Simulation summary

amorphous In-Ga-Zn-O (In:Ga:Zn = 5:1:6), O atom (bonded to 2 In and 2 Zn; 3.28 Å from the defect) at an O vacancy (charge 0; the missing O was bonded to 2 In and 2 Zn; nearest metals In at 1.6 Å, In at 1.9 Å, Zn at 2.3 Å, Zn at 2.7 Å and Zn at 2.9 Å) by LAK on r²SCAN geometries (remark: such values missed their lab check; a learned potential made the glass; the sign means little, as η is near 1) => oxygen-17 quadrupolar coupling C_Q -2.10 MHz
amorphous In-Ga-Zn oxide (In:Ga:Zn = 2:1:3), O atom (bonded to 2 In and 2 Zn; 3.61 Å from the defect) at an O vacancy holding two H (charge 0; as two H on metals; the missing O was bonded to 3 In and 1 Zn; nearest metals In at 2.0 Å, In at 2.1 Å, Zn at 2.5 Å, In at 2.6 Å and Zn at 3.2 Å) by DFT (r2SCAN) (remark: not checked against measurements; a learned potential made the glass; with the core hole its sign may differ) => initial-state O 1s core-level binding energy shift relative to the O average in the defect-free film -0.23 eV, defect-induced initial-state shift in the O 1s binding energy of the same atom 0.19 eV
bare MgO(100), ordered monolayer of the amine C6H7N (R-NH2 → RNH2*, R = phenyl), 3.25 molecules per nm², 2 per cell by r²SCAN+rVV10 on rev-vdW-DF2 geometries (remark: this kind of calculation missed its lab check; such changes were mostly too negative) => coating-induced vacuum level shift without band bending -0.60 eV
polar orthorhombic HfO2 (space group 29) with cation-site K at 6.25% and compensating O vacancies on 4.69% of the O sublattice, σ = 0, Hf30K2O61 SQS (one configuration), monodomain, direction 1 = longest axis, direction 3 = +P defined from the fluorite structure by DFT (r2SCAN) (remark: not checked against measurements; the polar phase is strongly distorted) => d33 -2.3 pm/V, d31 -3.3 pm/V, d32 -2.6 pm/V, d15 -2.9 pm/V, d24 6.1 pm/V, d33,f piezo coefficient of a clamped thin film (c-axis direction) -3.96 pm/V
AlN (P63mc) with Si on 2.78% of the Al sites (1.3×10²¹ cm⁻³), periodic array of neutral dopants, at the undoped r2SCAN lattice, site symmetry m, no spin-orbit coupling by TASK on r²SCAN geometries (remark: not checked against measurements; another form is close in energy, and other methods may prefer it; one dopant per cell can't show mixed charge states) => number of mobile carriers per dopant in the bands of the host 0.00
Mo on the Ni site at the (101) twin boundary in MnP-type NiSi, 1.98 solutes per nm² of boundary by r²SCAN + Landauer transport (remark: this method missed its lab check on pure metals' clean boundaries; a lower structure may exist; the solute changed the boundary's structure; what a magnetic solute adds depends strongly on the functional; the functionals differ on the solute's moment; may not be converged) => solute-induced increase in specific grain boundary resistance 0.57 fΩ m², specific resistance (resistance × area) 2.24 fΩ m², mean electron reflection probability 58.4 %, Landauer conductance per unit area 0.2603 ×10¹⁵ S/m²
reaction 1/2 [CoCl2]2(g) + 5/2 SiH4(g) → CoSi2(s) + 1/2 SiCl4(g) + 5 H2(g) by optB88-vdW//rev-vdW-DF2 (remark: this method missed its lab check, putting depositions too far uphill) => ΔE_elec of reaction -3.64 eV, thermodynamic driving force as ΔG of reaction at 200 °C, each gas at 1 bar -4.69 eV, thermodynamic driving force as ΔG of reaction at 300 °C, each gas at 1 bar -4.89 eV, thermodynamic driving force as ΔG of reaction at 400 °C, each gas at 1 bar -5.09 eV
H-decorated V_O near the interface between the (001) face of monoclinic HfO2 and amorphous SiO2, in the amorphous SiO2, 0.6 Å away from interface 1 by HISS (remark: one site in one model; a metastable level in HSE06; the same calculation in HSE06 missed its lab check) => E(+1/0) − E_v, m-HfO2 5.84 eV
Mg+Zr co-substituted rocksalt Al0.75Sc0.25N (cation-site fractions: 2.08% Mg, 2.08% Zr), fully relaxed Al34Sc12ZrMgN48 supercell, one special quasi-random structure by DFT-PBEsol (remark: not checked against measurements) => unit-cell edge length a 4.192 Å
HfZrO4 [Pc], Si_Hf-Si_Hf associate, polar orthorhombic phase, Hf and Zr in alternate (001) planes, charge +1, spin 1/2, about C1 symmetry, nucleus: Si with 5 O at 1.68 to 1.81 Å, part of the defect, 1.81 Å from the atom with the most spin by r²SCAN on HSE06 geometries (remark: a lower, rearranged state exists) => integrated spin magnetization in the atom's Voronoi volume -0.014 electrons
the gas-phase ion-pair formation e⁻ + Mo(CO)3(PH3) → Mo(CO)2(PH3)⁻ + CO⁺ + e⁻ by CCSD(T)//ωB97X-D3(BJ) (remark: not checked against measurements) => 0 K thermochemical limit for the reaction 14.78 eV
hydroxylated SnO2(110) surface of rutile carrying 4.7 terminal plus 4.7 bridging OH per nm², surface Sn atom (bonded to 5 O, and to S of the adsorbate; 1.9 Å below the adsorbate-free surface's top heavy atom) beside the adsorbed product of the step OH* + H2S → SH* + H2O, 0.78 nm⁻² coverage by PBEsol ΔSCF on r²SCAN+rVV10 geometries (remark: its lab check passed, but had no case like this; the product may have lower forms) => Sn 3d5/2 CLS relative to the substrate component 0.09 eV
alpha-quartz GeO2 [P3121], P_Ge-Hf_Ge associate, charge 0, spin 1/2, about C1 symmetry, nucleus: Ge with 3 O at 1.77 to 1.79 Å, with the most spin by r²SCAN on HSE06 geometries (remark: this charge is never the stable one) => ⁷³Ge NQCC (eQV_zz/h) 6.71 MHz, integrated spin magnetization in the atom's Voronoi volume 0.507 electrons
AlN(0001) slab with three F adatoms per four first-layer Al atoms, C atom (bonded to H and 2 C; C-C 1.41 Å; one of 4 alike) of intact adsorbed aniline, 1.00 nm⁻² coverage by r²SCAN ΔSCF on r²SCAN+rVV10 geometries (remark: not checked against measurements; the slab has an unscreened polarization field; a bond of the surface opens) => core-level C 1s binding-energy shift relative to C bonded to H and 2 C in gaseous aniline, a mean over 4 such atoms 1.23 eV, initial-state part of the C 1s shift (relative to C bonded to H and 2 C in gaseous aniline, a mean over 4 such atoms) 2.45 eV, final-state (screening) part of the C 1s shift (relative to C bonded to H and 2 C in gaseous aniline, a mean over 4 such atoms) -1.22 eV
amorphous Ga-Zn mixed oxide with a molar Ga-to-Zn ratio of 2:1, O atom (bonded to 3 Ga; 2.70 Å from the defect) at an O vacancy holding one H (charge +1; as H on metal; the missing O was bonded to 2 Ga and 1 Zn; nearest metals Ga at 1.8 Å, Zn at 2.1 Å, Ga at 2.7 Å, Ga at 3.6 Å and Ga at 3.6 Å) by LAK on r²SCAN geometries (remark: such values missed their lab check; a learned potential made the glass) => oxygen-17 quadrupolar coupling C_Q 6.00 MHz
reaction HF* → F* + H* on Si-terminated PtSi(011) (axes b < a < c) precovered with 5.7 F per nm², slab cell with a surface area of 1.58 nm² by rev-vdW-DF2 (remark: not checked against measurements; the surface itself rearranges; the layer rearranges into a lower form than its reference; an adsorbed state may be short-lived) => reaction energy relative to isolated adsorbed species, without coadsorbate interactions -0.41 eV